Calculated properties

Task: estimate the PBEsol result for TiCo$_{6}$Ge$_{6}$ (P6/mmm, hexagonal) ((11$\bar{2}$0) in-plane biaxial strain of -2%).
Answer: volume per atom 12.2 A^3/atom

Task: estimate the AM05 result for CdGa$_{2}$O$_{4}$ (I$\bar{4}$, tetragonal).
Answer: c$_{33}$ 62.59 GPa, c$_{44}$ 39.38 GPa, polycrystalline Poisson's ratio ν (Hill average) 0.341, longitudinal acoustic velocity (polycrystalline average) 4.430 km/s, polycrystalline transverse sound velocity 2.178 km/s and Debye temperature from elastic wave velocities 298.8 K

Q: What does vdW-DF2 give for Li$_{3}$AgAuBr$_{5}$ (Imm2, orthorhombic)?
A: The effective mass of electrons is 0.41 m0.

Task: estimate the HSE06+D3(BJ) result for ordered In$_{0.5}$Al$_{0.5}$P$_{0.5}$As$_{0.5}$ (R3m, rhombohedral).
Answer: theoretical lowest direct bandgap 1.387 eV

Task: estimate the GFN1-xTB (tight binding) result for Bi6Te5Se (P3m1).
Answer: c$_{44}$ 50.74 GPa

Q: What does SevenNet-l3i5 (machine-learned potential) give for LaScAl2O6 (R32)?
A: The volume per atom is 10.5 A^3/atom.

Q: What does HSE06 give for a 2D sheet of ordered Hg$_{0.5}$Zn$_{0.5}$Br$_{2}$?
A: The E$_{vac}$ − E$_{VBM}$ is 7.59 eV.

Q: What does rev-vdW-DF2 give for CdTeMoO$_{6}$ (P$\bar{4}$2$_{1}$m, tetragonal) ((001) in-plane biaxial strain of -1.2%)?
A: The effective mass of electrons is 1.47 m0.

Q: What does PBEsol give for ordered Na$_{0.5}$K$_{0.5}$NbO$_{3}$ (R3, rhombohedral) (remark: doubtful)?
A: The directional harmonic mean hole mass ⟨1/m$_{h}$*⟩⁻¹ is 1.835 m0.

Q: What does r2SCAN give for SnWO$_{5}$ (I4mm, tetragonal) (remark: doubtful: it includes the strain energy of another functional's geometry)?
A: The formation enthalpy is -1.86 eV per atom.

Q: What does PET-OMat-S (machine-learned potential) give for CuSrH$_{3}$ (Pm$\bar{3}$m, cubic)?
A: The volume per atom is 10.7 A^3/atom.

Task: estimate the PBEsol result for a sheet of Zn3Pb2SiCl18.
Answer: E$_{vac}$ − E$_{VBM}$ 7.66 eV